Computed values

An O atom (bonded to 1 In, 1 Ga and 2 Zn; 2.48 Å from the defect) at an O vacancy holding one H (charge +1; as H on metal; the missing O was bonded to 3 In and 1 Ga; nearest metals Ga at 1.9 Å, In at 2.2 Å, In at 2.4 Å, In at 2.6 Å and Ga at 3.6 Å) in glassy InGaZnO4 was studied in r2SCAN (remark: such values missed their lab check; a learned potential made the glass), where its quadrupole coupling C_Q of ¹⁷O equals 2.09 MHz and its field-gradient asymmetry η equals 0.70.